Calculated properties

triclinic C₁₁H₁₂Cl₂ (space group P1̄, #2); r²SCAN+rVV10; nearest neighbours (C–H) 1.08 Å; nearest neighbours (C–C) 1.46 Å; nearest neighbours (C–Cl) 1.77 Å